First-principles data

crystal	symmetry	theory	result
Ba3Au4Zn7	C2/m, No. 12	DFT (r2SCAN)	single-crystal elastic constant C44 27.4 GPa; single-crystal elastic constant C55 15.9 GPa; single-crystal elastic constant C66 20.1 GPa; single-crystal elastic constant C15 -16.9 GPa; single-crystal elastic constant C25 -4.3 GPa; single-crystal elastic constant C35 -1.3 GPa
KNi(SeO4)2	P-1	r²SCAN+U	single-crystal elastic constant C24 3.2 GPa; single-crystal elastic constant C25 3.6 GPa; single-crystal elastic constant C26 -19.9 GPa; single-crystal elastic constant C34 4.6 GPa; single-crystal elastic constant C35 6.8 GPa; single-crystal elastic constant C36 -6.9 GPa
BaB2S6	Cmce, No. 64	DFT (r2SCAN)	single-crystal elastic constant C44 4.5 GPa; single-crystal elastic constant C55 7.6 GPa; single-crystal elastic constant C66 49.3 GPa
Ca3YAl8	P3m1	DFT (r2SCAN)	single-crystal elastic constant C11 138 GPa; single-crystal elastic constant C12 32.3 GPa; single-crystal elastic constant C13 34.6 GPa; single-crystal elastic constant C33 114 GPa; single-crystal elastic constant C44 49.2 GPa; single-crystal elastic constant C14 0.1 GPa
C22H16N2	P-1, No. 2	r²SCAN+rVV10	single-crystal elastic constant C44 8.0 GPa; single-crystal elastic constant C55 8.9 GPa; single-crystal elastic constant C66 21.5 GPa; single-crystal elastic constant C14 -6.2 GPa; single-crystal elastic constant C15 5.9 GPa; single-crystal elastic constant C16 -14.2 GPa
FeCr2Se4	C2/m, No. 12	DFT (r2SCAN)	single-crystal elastic constant C11 126 GPa; single-crystal elastic constant C12 49.0 GPa; single-crystal elastic constant C13 28.7 GPa; single-crystal elastic constant C22 135 GPa; single-crystal elastic constant C23 24.8 GPa; single-crystal elastic constant C33 124 GPa
Li2SeO3	P-1, No. 2	r²SCAN+rVV10	single-crystal elastic constant C44 20.4 GPa; single-crystal elastic constant C55 17.6 GPa; single-crystal elastic constant C66 39.3 GPa; single-crystal elastic constant C14 5.0 GPa; single-crystal elastic constant C15 1.4 GPa; single-crystal elastic constant C16 -0.4 GPa
Ba2InGe	P21/m, No. 11	DFT (r2SCAN)	single-crystal elastic constant C46 5.0 GPa
C-type Pr2O3	-	DFT (r2SCAN)	single-crystal elastic constant C11 181 GPa; single-crystal elastic constant C12 102 GPa; single-crystal elastic constant C44 57.7 GPa
Sr2Pd3In	R-3m, No. 166	DFT (r2SCAN)	single-crystal elastic constant C11 118 GPa; single-crystal elastic constant C12 41.6 GPa; single-crystal elastic constant C13 56.0 GPa; single-crystal elastic constant C33 144 GPa; single-crystal elastic constant C44 19.5 GPa; single-crystal elastic constant C14 6.4 GPa
Sr3Cu2Al7	R-3m, No. 166	DFT (r2SCAN)	single-crystal elastic constant C11 118 GPa; single-crystal elastic constant C12 30.6 GPa; single-crystal elastic constant C13 36.4 GPa; single-crystal elastic constant C33 125 GPa; single-crystal elastic constant C44 51.1 GPa; single-crystal elastic constant C14 -3.2 GPa
BaGaAsF	P4/nmm, No. 129	DFT (r2SCAN)	single-crystal elastic constant C11 69.4 GPa; single-crystal elastic constant C12 56.7 GPa; single-crystal elastic constant C13 35.5 GPa; single-crystal elastic constant C33 49.4 GPa; single-crystal elastic constant C44 22.0 GPa; single-crystal elastic constant C66 22.2 GPa
La2CoAgC	P4/mmm, No. 123	DFT (r2SCAN)	single-crystal elastic constant C11 161 GPa; single-crystal elastic constant C12 44.5 GPa; single-crystal elastic constant C13 31.3 GPa; single-crystal elastic constant C33 233 GPa; single-crystal elastic constant C44 24.0 GPa; single-crystal elastic constant C66 24.4 GPa
LaMoBO6	P21, No. 4	DFT (r2SCAN)	single-crystal elastic constant C44 52.5 GPa; single-crystal elastic constant C55 30.3 GPa; single-crystal elastic constant C66 23.3 GPa; single-crystal elastic constant C15 -7.8 GPa; single-crystal elastic constant C25 -6.4 GPa; single-crystal elastic constant C35 5.0 GPa
Ti2Se3S	Pm	r²SCAN+rVV10	single-crystal elastic constant C44 13.5 GPa; single-crystal elastic constant C55 12.8 GPa; single-crystal elastic constant C66 46.9 GPa; single-crystal elastic constant C15 3.9 GPa; single-crystal elastic constant C25 -4.0 GPa; single-crystal elastic constant C35 0.2 GPa
SrCuScS3	P21/m, No. 11	DFT (r2SCAN)	single-crystal elastic constant C11 90.2 GPa; single-crystal elastic constant C12 38.6 GPa; single-crystal elastic constant C13 46.5 GPa; single-crystal elastic constant C22 145 GPa; single-crystal elastic constant C23 33.4 GPa; single-crystal elastic constant C33 117 GPa
C14H10BrNS	P-1, No. 2	r²SCAN+rVV10	single-crystal elastic constant C45 1.6 GPa; single-crystal elastic constant C46 3.3 GPa; single-crystal elastic constant C56 1.6 GPa
LaNiIrGa2	P4/nmm	DFT (r2SCAN)	single-crystal elastic constant C11 195 GPa; single-crystal elastic constant C12 79.1 GPa; single-crystal elastic constant C13 94.0 GPa; single-crystal elastic constant C33 172 GPa; single-crystal elastic constant C44 46.6 GPa; single-crystal elastic constant C66 39.8 GPa
Sc2Fe3Ga4	Fmmm, No. 69	DFT (r2SCAN)	single-crystal elastic constant C44 63.4 GPa; single-crystal elastic constant C55 14.3 GPa; single-crystal elastic constant C66 58.5 GPa
Sr2Ta2O7	Cmc21, No. 36	DFT (r2SCAN)	single-crystal elastic constant C11 361 GPa; single-crystal elastic constant C12 72.9 GPa; single-crystal elastic constant C13 111 GPa; single-crystal elastic constant C22 155 GPa; single-crystal elastic constant C23 47.8 GPa; single-crystal elastic constant C33 247 GPa
ThOS	P4/nmm, No. 129	DFT (r2SCAN)	single-crystal elastic constant C11 245 GPa; single-crystal elastic constant C12 96.4 GPa; single-crystal elastic constant C13 105 GPa; single-crystal elastic constant C33 193 GPa; single-crystal elastic constant C44 68.5 GPa; single-crystal elastic constant C66 84.5 GPa
Sr2MgAu2	C2/m, No. 12	DFT (r2SCAN)	single-crystal elastic constant C46 1.2 GPa
La4AsTeSe2	P2/m	r²SCAN+rVV10	single-crystal elastic constant C11 117 GPa; single-crystal elastic constant C12 36.9 GPa; single-crystal elastic constant C13 54.4 GPa; single-crystal elastic constant C22 119 GPa; single-crystal elastic constant C23 55.1 GPa; single-crystal elastic constant C33 98.1 GPa
Ba2Cu2NiF12	P-1, No. 2	r²SCAN+U	single-crystal elastic constant C45 -5.4 GPa; single-crystal elastic constant C46 1.5 GPa; single-crystal elastic constant C56 -3.8 GPa